DFT-PBEsol gives AgAl<sub>3</sub> [Pm-3m] a density of 4.764 g/cm³, a mean distance to the nearest neighbour of 2.855 Å, a lattice constant a of 4.037 Å and a mean distance from the Ag site to its 12 nearest neighbours of 2.855 Å.
PET-OMat-S (machine-learned potential) gives AgTe [P6<sub>3</sub>/mmc] an energy relative to the Pnma structure of 45.23 meV/atom.